Simulation summary

reaction AlCpI2* → AlI2* + (Cp)* on Al-terminated θ-CuAl2(001); harmonic transition-state theory on r2SCAN+rVV10//rev-vdW-DF2 (remark: the same calculation in rev-vdW-DF2 missed its lab check on barriers); common logarithm of the rate constant of the back reaction in s⁻¹ per site, at 300 °C and unit coverages: 6.2; log10 of the reactive uptake coefficient per gas-surface collision at T = 300 °C: 0.0
gas-phase dissociative ionization e⁻ + CF3CH=CF2 → CF3CCF2⁺ (rearranged) + H + 2 e⁻, parent molecule: 1,1,3,3,3-pentafluoropropene; PBE0-D3(BJ)//ωB97X-D3(BJ); thermochemical threshold at 0 K: 12.52 eV
Ti-doped m-ZrO$_{2}$ (P21/c), 37.5 cat% Ti, stress-free, one quasi-random Zr20Ti12O64 cell; PBEsol (remark: not checked against measurements); shortest pseudocubic lattice parameter: 5.007 Å; b$_{pc}$ (a$_{pc}$ ≤ b$_{pc}$ ≤ c$_{pc}$): 5.088 Å; maximum pseudocubic lattice parameter: 5.225 Å
ruthenium cluster (n = 4) on a monolayer MoSe$_{2}$ support, unreacted with the surface; HSE06+D3(BJ)//r2SCAN+rVV10 (remark: the same calculation in r2SCAN+rVV10 missed its lab check; the program warned about an electronic state; the flat form isn't level); energy of the heaped or upright form less the flat-lying form: -0.71 eV
HfO$_{2}$ on (001)-oriented Si, Si atom (bonded to 1 O at 1.70 Å and 2 Si at 2.38 to 2.39 Å; 0.0 Å from the defect's centre; 0.3 Å into the Si from the interface) at a Si dangling bond (backed by two Si and one O) (charge -1; 0.3 Å into the Si from the interface) in a stack; PBEsol ΔSCF on HSE06 geometries (remark: atoms' shifts narrowly missed their lab check; one small model of the interface; the frozen core made Si's shifts 12% too large in test molecules); Si 2p binding energy shift with respect to the average in the interior of defect-free silicon: -0.44 eV; silicon 2p chemical shift excluding final-state screening, referred to the average photoemission line inside the Si without the defect: -0.60 eV; final-state relaxation part of the Si 2p chemical shift vs. the average line inside defect-free silicon: 0.16 eV
porous OSG low-k dielectric (SiCOH) with Si:CH3 = 3:2 (represented by Si$_{27}$C$_{18}$O$_{45}$H$_{54}$), reaction Si-O + HBr → Si-Br + H-O of one molecule with one Si-O bond, at the bond with the lowest transition state found; r2SCAN on r2SCAN+rVV10 geometries (remark: barely checked against measurements; the glass is a bond-switching model; probably about 0.2 eV too low, to judge by coupled cluster on molecules); E$_{a}$ (from the molecule's lowest state next to the bond): 1.13 eV
wurtzite gallium(III) nitride, point defect Cu$_{\mathrm{Ga}}$, charge 0, spin 1, about Cs symmetry, nucleus: Ga with 4 N at 1.94 to 1.95 Å, 3.23 Å from the atom with the most spin, mean of 2 alike; HSE06 (remark: the isotropic part lacks core polarization); A$_{iso}$(⁶⁹Ga): -25.0 MHz; dipolar hyperfine coupling T(⁶⁹Ga) (A∥ = A$_{iso}$ + 2T): -0.61 MHz
SiH$_{3}$-SiH$_{3}$/HF$_{2}$⁻ etch reaction (silicon cluster model, Si-Si bond breaking, aqueous), 3 further explicit waters, etchant at 1 mol/L, an alternative to the lowest path found, associative path; r2SCAN-D4/SMD//B3LYP-D4 (remark: this method missed its lab check); activation free energy at 25 °C (largest rise from the reactants or any earlier minimum): 91.6 kJ/mol
NH$_{2}$ adsorbed on Rh(111) with an Cl precoverage of 4.0 nm⁻², 1.01 nm² cell; RPBE//rev-vdW-DF2 (remark: the same calculation in rev-vdW-DF2 missed its lab check on clean surfaces); formation energy referenced to gas-phase NH$_{3}$ and H$_{2}$: 0.26 eV; coverage-induced change in adsorption energy from the clean surface (positive if weaker): 0.18 eV
a-InGaZnO$_{4}$ at a low density of 5.53 g/cm³, Zn atom (bonded to 4 O; 3.62 Å from the defect) at interstitial H (charge -1; as H on metal; nearest metals In at 1.9 Å, In at 2.0 Å, Zn at 2.2 Å, Ga at 3.2 Å and Zn at 3.3 Å); r²SCAN (remark: not checked against measurements; a learned potential made the glass; usually not the lowest form at this charge; without the cell's charged background, about 0.2 eV higher per unit of positive charge; with the core hole its sign may differ); Zn 1s BE shift (initial state only) vs. mean Zn BE of the defect-free film: 0.33 eV; defect-induced initial-state shift in the Zn 1s binding energy of the same atom: -0.01 eV
c-boron nitride, point defect Mg$_{\mathrm{B}}$, charge -1, no free-carrier scattering, 1e20 defects/cm³, 300 K, relaxation-time approximation; HSE06 (partly with r2SCAN force constants) + T-matrix and Boltzmann transport (remark: the same calculation in r2SCAN missed its lab check on dopants that give free carriers; the defect's scattering is probably a little low); ν at 50% cumulative κ$_{L}$: 6.2 THz; mean free path below which phonons carry 50% of the heat: 460 nm
clean TiN(100) surface, reaction Ru(PhEt)(Et-chd) → Ru(PhEt)* + Et-chd* (Ru(PhEt)(Et-chd) = (1-ethyl-1,4-cyclohexadiene)(ethylbenzene)ruthenium) at a full inhibitor layer of aniline (bound by aniline → C6H6N* + ½ H2; 4.5 per nm²), 1.78 nm² cell, gas at 10 Pa; transition-state theory on optB88-vdW//r2SCAN+rVV10 (remark: not checked against measurements; a structure isn't fully relaxed; a surface atom is drawn up, over an unknown barrier; from a constrained structure, not a true saddle; its electronic state is in doubt; the final products' energy is unknown; with estimated vibrations); log10 of the site-normalised net rate (s⁻¹) at 150 °C, parallel reactions not considered: -64.8; log10 of the site-normalised net rate (s⁻¹) at 250 °C, parallel reactions not considered: -52.7; log10 of the site-normalised net rate (s⁻¹) at 350 °C, parallel reactions not considered: -44.4
Fe(CO)$_{5}$ adsorbed on α-cristobalite SiO$_{2}$(101) with 4.9 × 10¹⁴ single silanols per cm², coverage 0.61 per nm², intact; HSE06-D3//r2SCAN+rVV10 (remark: the same calculation in r2SCAN+rVV10 missed its lab check); E$_{ad}$ (negative values indicate attraction to the surface): -0.58 eV
*CH$_{3}$O → *HCHO + *H on the Co/Si-terminated CoSi(100) facet; optB88-vdW//rev-vdW-DF2 (remark: the same calculation in rev-vdW-DF2 missed its lab check); E$_{a}$ from the adsorbed reactant: 0.81 eV
gaseous Mo(PMe3), name: (trimethylphosphine)molybdenum; CCSD(T)//ωB97X-D3(BJ) (remark: not checked against measurements); anion vertical detachment energy: 0.31 eV
bare (0001) face of ruthenium, reaction Hf(NMe2)4 → Hf(NMe2)3* + NMe2* (Hf(NMe2)4 = tetrakis(dimethylamido)hafnium) at a full inhibitor layer of ethanol (bound by EtOH → C2H5O* + ½ H2; 5.7 per nm²), less one molecule per cell,, 1.57 nm² cell; rev-vdW-DF2//r2SCAN+rVV10 (remark: not checked against measurements; a product has no bond to the surface, and might desorb; the inhibitors move aside, over an unknown barrier); ΔE$_{rxn}$ (separated reactants → adsorbed products): -0.48 eV
regular Si-O bond near the interface of monoclinic HfO2(001) on amorphous SiO2, 0.6 Å into the amorphous SiO2 from interface 1, total charge 0, reaction: Si-O + H2 → Si-H + H-O; RPBE (remark: one path at one site in one model; the bonds that change differ from those named; may include a change elsewhere in the stack; more than one step, with one saddle converged; not checked against measurements); forward barrier height: 2.52 eV; energy of the transition state relative to the final state: 1.03 eV
Si-substituted Pca2₁ Hf$_{0.5}$Zr$_{0.5}$O$_{2}$, 3.12% of cation sites, stress-free, one quasi-random Zr16Hf15SiO64 cell, lowest unconstrained path found for polarization reversal in 32 formula units; r2SCAN+rVV10 (remark: not checked against measurements); ΔE$_{sw}$ (switching barrier): 16.9 meV per formula unit
vacancy-compensated Y-doped Hf$_{0.5}$Zr$_{0.5}$O$_{2}$ (monoclinic, P21/c) with 6.25% Y on cation sites and 1.56% vacancies on O sites, stress-free, one quasi-random Hf15Zr15Y2O63 cell; r2SCAN+rVV10 (remark: not checked against measurements); bulk modulus (Voigt–Reuss–Hill average): 193 GPa; isotropic aggregate shear modulus, (G$_{V}$ + G$_{R}$)/2: 92 GPa
a-In-Ga-O (cation ratio In:Ga = 1:1), O atom (of a hydroxyl; neighbours Ga at 1.94 Å (which has 5 O), In at 2.18 Å (6 O), In at 2.54 Å (6 O); H at 1.022 Å; 1.02 Å from the defect) at interstitial H (charge +1; as a hydroxyl; nearest metals Ga at 2.4 Å, Ga at 2.5 Å, In at 2.5 Å, In at 2.6 Å and Ga at 3.1 Å); r2SCAN with half a core hole (remark: such values missed their lab check; a learned potential made the glass); shift in the O K-edge absorption threshold with respect to the same atom without the defect: 1.98 eV; ΔE$_{centroid}$ (O K-edge XAS, relative to the same atom without the defect): 1.65 eV
free-standing Hf$_{0.5}$Zr$_{0.5}$O$_{2}$ slab (parent phase: tetragonal P42/nmc, orientation: (100), cation layers: 8), indexed on a 3.6 × 3.6 × 5.2 Å cell, Hf and Zr in alternate planes, with 1 × (O replaced by 2 F) on each face per 37 Å² cell; one-shot HSE06 on r2SCAN+rVV10 orbitals and geometries (remark: not checked against measurements; it may have no barrier to the lower form; only metastable); surface energy (mean of both faces, relative to the crystal and free HF and H2O at 0 K): 0.21 J m⁻²; formation energy relative to bulk monoclinic P21/c and gas-phase HF and H$_{2}$O at 0 K: 186.3 meV per cation
gaseous ScH(vinyl)2, name: hydridodivinylscandium; r2SCAN-D4//ωB97X-D3(BJ) (remark: not checked against measurements); vertical ionization potential: 8.65 eV; IE_ad (rearranged cation structure): 5.64 eV; EA_v: 0.33 eV; adiabatic electron affinity EA_ad (anion undergoes rearrangement): 0.45 eV; vertical detachment energy of the rearranged anion: 0.85 eV
Mo atom inserted into amorphous In$_{2}$O$_{3}$, charge +6, Fermi level at mid-gap, mean over cells' lowest sites; HSE06 on r2SCAN geometries (remark: not checked against measurements; a learned potential made the glass); solution energy (atomic Mo reference): -13.35 eV
clean bixbyite In$_{2}$O$_{3}$(111), reaction InCl3(py)* + pyridine(g) → InCl3(py)2* (py = pyridine) at a top In atom (originally bonded to 5 O), 1.78 nm² cell; ωB97M-V//r2SCAN+rVV10 (remark: not checked against measurements; a state may be metastable); ΔE$_{uptake}$ of the ligand: -1.22 eV